Computed values

crystal, symmetry, case, functional, volume [Å³ per atom]
Ni4SeTe3, P-3m1, P-3m1 order with 25% unlike pairs, PBE, 17.7